Calculated properties

| formula | space group | method | hole eff. mass (ab plane) [m₀] | hole effective mass along [001] [m₀] |
|---|---|---|---|---|
| rhombohedral Mg2Mn3O8 | R-3m | r²SCAN+U | 2.2 | 7.5 |
| tetragonal RbNa2AsO4 | I-42m | DFT-r2SCAN | 5.5 | 14 |